{"compound": "WCoB3(111) slab", "space_group": "#63", "system": "spin polarization neglected", "method": "DFT (r2SCAN)", "surface energy per unit area [J m-2]": 1.47}
{"compound": "CuSe2O6", "space_group": "Cc", "system": "(20-1) surface", "method": "r2SCAN+U+rVV10", "remark": "perhaps lowered by a distortion", "surface energy per unit area [J m-2]": 0.37}